Computed values

DFT (PBEsol) run on Y2Pd6B [#166], (0001) face, film 9.3 angstroms in thickness finished: work function Φ = 4.42 eV
r2SCAN+D3(BJ) run on HfNbWC3 [#156], (11-20) face, film 9.5 angstroms in thickness finished: work function Φ = 3.69 eV
BEEF-vdW run on Hf2ZrV2Se10 [#12], ultrathin sheet, 2-layer slab finished: work function Φ = 5.82 eV
DFT (r2SCAN) run on Ti3Ir2CuGaAl2 [#38], (0 1 0) face, film 12.4 angstroms in thickness finished: work function Φ = 4.41 eV
DFT (PBEsol) run on Y3NiGa3Sn2 [#189], (10-10) face, film 18.7 angstroms in thickness finished: work function Φ = 3.47 eV
DFT (r2SCAN) run on SrRuIrGa2 [#119], (1 0 0) face, film 6.4 angstroms in thickness finished: work function Φ = 3.93 eV
hybrid DFT (HSE06) run on SrPdZnGa2 [#119], (1 0 0) face, film 8.7 angstroms in thickness finished: work function Φ = 3.59 eV
DFT (LDA) run on Ti3NbFe2 [P4/mmm], (110) surface, 4.1 Å film finished: work function Φ = 3.84 eV
DFT (PBEsol) run on CrSi [#129], (1 1 0) face, film 10.6 angstroms in thickness finished: work function Φ = 4.67 eV; vs measured: CrSi (P213): work function = 3.47 eV (298 K)
DFT (PBEsol) run on NiAuIn4 [#123], (1 0 1) face, film 3.7 angstroms in thickness finished: work function Φ = 4.06 eV
DFT (r2SCAN) run on NbWB [#63], (1 0 0) face, film 6.5 angstroms in thickness finished: work function Φ = 4.20 eV
r2SCAN+SOC run on Ti5WGe2Si2 [#65], (0 1 0) face, film 4.4 angstroms in thickness finished: work function Φ = 3.80 eV
r2SCAN+rVV10 run on NbNiSn [#216], (1 1 0) face, film 10.5 angstroms in thickness finished: work function Φ = 4.69 eV
DFT (LDA) run on RhCo4 [#139], (1 0 1) face, film 10.1 angstroms in thickness finished: work function Φ = 4.48 eV
HISS run on Co2AlSi, slab model of the (110) surface, around 8 Å in thickness, indices relative to the ordered structure's axes, outermost Al exchanged for Ga (remark: doubtful) finished: work function Φ = 4.62 eV
hybrid DFT (HSE06) run on AlB2 [#191], (11-20) face, film 4.5 angstroms in thickness (remark: doubtful) finished: work function Φ = 5.06 eV
HISS run on VMn3Te8 [#166], ultrathin sheet, 2-layer slab (remark: doubtful: this k-mesh is coarse for a metal) finished: work function Φ = 5.36 eV
r2SCAN+SOC run on V7Pt [I4/mmm], (100) surface, 4.2 Å film finished: work function Φ = 4.63 eV
BLYP run on Zr4NbN4 [I4/m], (100) surface, 14.1 Å film finished: work function Φ = 2.35 eV
DFT (PBEsol) run on Ta5Cr [Cmmm], (100) surface, 9.2 Å film finished: work function Φ = 4.79 eV
MS-B86bl run on TiTe [P4/nmm], sheet, 2 layers finished: work function Φ = 3.68 eV
rVV10 run on BaCa3Pd [#107], (1 0 0) face, film 11.4 angstroms in thickness finished: work function Φ = 2.80 eV
optPBE-vdW run on RuCoNi2 [R-3m], (10-10) surface, 4.4 Å film finished: work function Φ = 4.91 eV
PBEsol+SOC run on NdP5 [#11], (0 0 1) face, film 5.2 angstroms in thickness (remark: doubtful: the result may owe much to the strain of another method's geometry) finished: work function Φ = 4.38 eV
hybrid DFT (HSE06) run on CaPd2Sn [#194], (10-10) face, film 3.9 angstroms in thickness (remark: doubtful) finished: work function Φ = 3.45 eV
DFT (r2SCAN) run on SrLaPd2As2 [#164], (11-20) face, film 8.6 angstroms in thickness finished: work function Φ = 3.94 eV
HISS run on Hf2Co3Ge, slab model of the (10-10) surface, around 9 Å in thickness, indices relative to the ordered structure's axes, outermost Co exchanged for Cu finished: work function Φ = 4.25 eV
DFT (PBEsol) run on cubic K2IrBr6, (1 1 1) face, film 11.7 angstroms in thickness finished: work function Φ = 5.80 eV
SCAN+rVV10 run on BaGaAl [#129], (1 0 0) face, film 11.1 angstroms in thickness finished: work function Φ = 2.78 eV
DFT (PBEsol) run on HfZrPd4In2 [#187], (11-20) face, film 8.9 angstroms in thickness finished: work function Φ = 4.40 eV
DFT (PBEsol) run on Sr2NiCu, slab model of the (10-10) surface, slab thickness of about 7 Å, surface indexed in the ordered cell finished: work function Φ = 2.93 eV
r2SCAN+SOC run on CaIrGa4 [#51], (0 0 1) face, film 13.8 angstroms in thickness finished: work function Φ = 3.34 eV